Computed values

Calculations on Dy on In's site in Ra2In2O5 in Ima2 (site 4a at 0 0 0.5, in the growth that favours it most) with r²SCAN with HSE06 band edges (remark: Its formation energy is below zero at every Fermi level, so either the crystal takes up this defect in bulk, or a competing phase that would limit it isn't listed) yield an energy of formation for net charge +2 with the electron chemical potential at the VBM of 0.52 eV, an energy of formation for net charge +1 with the electron chemical potential at the VBM of -0.47 eV and an energy of formation for net charge 0 with the electron chemical potential at the VBM of -0.34 eV.